Simulation summary

Formula & Space group & Case & Method & Remark & Result \\
\hline
PbHg4Mg8Sr5As12 & C2/m & - & r²SCAN+rVV10 & - & total magnetic moment per atom 0.00 μB/atom \\
AlCaLiN2 & P2_1/c & (11-1) slab & r²SCAN & may be polar & surface energy γ 1.33 J/m^2 \\
Ca3C16Cl2 & R-3m & - & r²SCAN+rVV10 & - & bulk modulus K 128 GPa \\
Sb4Te & R-3m & (0001) slab & r²SCAN+D4 & - & surface energy γ 0.14 J/m^2 \\
triclinic tungsten trioxide & - & - & a fit to the RPA's screening (on r²SCAN's bands) & - & inverse screening length μ 1.33 Å⁻¹ \\
Bi4Cu2Te & R-3m & - & r²SCAN+rVV10 & - & heat of formation 0.07 eV atom⁻¹ \\
KBaVO6Se & Pbcm & - & r²SCAN & - & energy gain upon hole self-trapping 0.96 eV; STH level depth 2.05 eV \\
PtSe4 & P21/c & - & r²SCAN+D4 & - & ρ 7.39 g/cc; energy relative to competing phases 66 meV per atom; density of states at the Fermi level 0.21 per eV per atom \\
CuLi3F6 & R-3 & - & r²SCAN+U & the magnetic order is undecided & highest magnetic moment on any atom 1.23 μ_B; volume magnetization μ0M 0.00 T; energy change from FM to the most stable non-FM ordering -1 meV per magnetic atom \\
MoCu2Te4 & I-42m & - & r²SCAN & - & ρ 6.00 g/cc; energy relative to competing phases 31 meV per atom; cohesive energy Ec 3.36 eV atom⁻¹ \\
ScHf3C4 & R-3m & - & r²SCAN & - & ρ 10.38 g/cc; energy relative to competing phases 54 meV per atom; cohesive energy Ec 7.61 eV atom⁻¹; density of states at the Fermi level 0.28 per eV per atom \\
Ba2Sr3O(O2)4 & C2 & - & derived from HSE06, and from the study of self-trapping (r²SCAN, with the carrier's self-interaction removed), with any spin-orbit correction & - & calculated conduction band minimum relative to the small hole polaron level, with any spin-orbit correction to Eg 1.90 eV \\
lutetium pyrogermanate & C2/m & - & HSE06 & - & calculated smallest direct gap 5.75 eV; calculated band gap with SOC 5.74 eV \\
Cu2CaO4 & I4_1/a & - & HSE06 & - & average volume per atom 10.9 Å^3/atom \\
GaPHCl & P-3m1 & - & HSE06 & - & calculated smallest direct gap 2.88 eV; calculated band gap with SOC 2.84 eV \\
Au2CaGe2 & I4/mmm & (101) slab & r²SCAN & - & surface energy γ 0.72 J/m^2 \\